First-principles data

compound & symmetry & functional & volume [Å³ per atom] \\
\hline
Al$_{3}$GaPAsSb$_{2}$ & Amm2 & HSE & 25.2 \\